Task: estimate the DFT-LDA result for In4Ga2SbP5 (C2/m) (remark: doubtful: it includes the strain energy of another functional's geometry).
Answer: energy of mixing from In2GaSb3 and In2GaP3 in the C2/m structure 9.892 meV/atom